Simulation summary

r2SCAN on HSE06 geometries predicts that the complex formed by a scandium dopant on a hafnium site and an aluminum dopant on a hafnium site in polar orthorhombic hafnium oxide (space group Pca21, #29) (charge -1, spin 1/2, about C1 symmetry, nucleus: Hf with 7 O at 2.05 to 2.25 Å, 3.61 Å from the atom with the most spin) (remark: this charge is never the stable one; the electron may be partly the host's own) has an integrated spin magnetization in the atom's Voronoi volume of -0.001 electrons.
r2SCAN + defect scattering theory gives the complex formed by a titanium vacancy and an oxygen interstitial defect in pentatitanium trisilicide (Ti5Si3) (space group P63/mcm, #193) (vacant Ti 6g position) (remark: not checked against measurements; only the initial slope, as a whole at.% may add far less) an orientationally averaged specific residual resistivity (dilute limit) of 77.0 μΩ cm per at.%, a Δρ_0,a/c in the dilute limit of 96.3 μΩ cm per at.% and a dilute-limit defect resistivity per at.% for current along c of 38.6 μΩ cm per at.%.